{"formula": "BaSrCdAs₂", "sg": "Cmc2₁", "case": "arsenic-site tellurium (6-fold site), 1 out of 12", "xc": "r2SCAN", "lattice parameter along the a axis [Å]": 4.592, "length of lattice vector b [Å]": 17.85, "length of lattice vector c [Å]": 7.610, "average distance from the dopant site to its 6 nearest neighbors [Å]": 3.259, "lattice volume change on a per-atom basis [%]": 1.763}
{"formula": "Hf3Si2", "sg": "P4/mbm", "case": "Mg substituting for Hf (4-fold site), 1 in 24", "xc": "r2SCAN+SOC", "density of electronic states g(E) within roughly 0.4 eV on either side of the Fermi level [states/eV per atom]": 0.589}
{"formula": "Hf4SnC2Se", "sg": "P-6m2", "case": "(11-20) surface, 8.4 Å film", "xc": "optPBE-vdW", "remark": "doubtful: it includes the strain energy of another functional's geometry", "specific surface energy [J/m^2]": 2.1}
{"formula": "AlTiTaO₆", "sg": "P4₂nm", "case": "(100)-oriented surface, 6.9 Å thick film", "xc": "AM05", "ionization potential [eV]": 7.6}
{"formula": "In₅Ga₃Se₄S₄", "sg": "P1", "case": "neutral sulfur antisite on the selenium site (site 3 of 4), relative to the pure elements, supercell of 32 atoms", "xc": "r2SCAN+D3(BJ)-ATM", "defect formation energy [eV]": -0.3}
{"formula": "Fe5Al3", "sg": "Cmmm", "xc": "PBEsol", "cell volume per atom [Å3/atom]": 11}
{"formula": "Pb₃Se₂Te", "sg": "P3̄m1", "case": "(112̄0)-oriented surface, 6.6 Å thick film", "xc": "HSE06", "electron affinity (EA) [eV]": 4.3}
{"formula": "SiTe", "sg": "Cmc2₁", "case": "sheet, 1-layer", "xc": "PET-OMat-S+D3(BJ) (machine-learned potential)", "cleavage energy [J/m^2]": 0.4}
{"formula": "HfNb₁₁", "sg": "Cmmm", "case": "(010)-oriented surface, 7.0 Å thick film", "xc": "PBEsol", "specific surface energy [J/m^2]": 2.3}
{"formula": "Sc₂Fe₃Cu", "sg": "P6₃/mmc", "case": "(101̄0)-oriented surface, 8.3 Å thick film", "xc": "HSE06", "total magnetic moment per atom [μB per atom]": 1.1}
{"formula": "MgYPt₄Al₂", "sg": "R3̄m", "case": "(112̄0)-oriented surface, 8.6 Å thick film", "xc": "r2SCAN+D3(BJ)-ATM", "density of electronic states g(E) within roughly 0.2 eV on either side of the Fermi level [states/eV per atom]": 0.397}
{"formula": "MgHfAs2", "sg": "R-3m", "case": "(11-20) surface, 5.7 Å film", "xc": "HISS+SOC", "remark": "doubtful: this k-mesh is coarse for a metal", "workfunction [eV]": 4.4}
{"formula": "Ti₄Rh₂Pt₂Cu₃AgAl₄", "sg": "I4̄2m", "xc": "r2SCAN+SOC", "enthalpy of formation [eV atom⁻¹]": -0.7}
{"formula": "IrGe", "sg": "Pnma", "case": "(100)-oriented surface, 5.6 Å thick film", "xc": "HISS+SOC", "remark": "doubtful", "density of electronic states g(E) within roughly 0.2 eV on either side of the Fermi level [states/eV per atom]": 0.478}
{"formula": "ThSi2-type YSi2", "sg": "I41/amd", "case": "V substituting for Y, 1 in 10", "xc": "HSE06", "density of electronic states g(E) within roughly 0.4 eV on either side of the Fermi level [states/eV per atom]": 0.337, "spin polarization near EF [%]": 5.45, "total spin magnetic moment of the cell [Bohr magnetons]": 2.792, "highest spin magnetic moment among all atomic sites [Bohr magnetons]": 2.379}
{"formula": "Ta₆W₅Mo", "sg": "Immm", "xc": "HSE06", "density of electronic states g(E) within roughly 0.4 eV on either side of the Fermi level [states/eV per atom]": 0.650}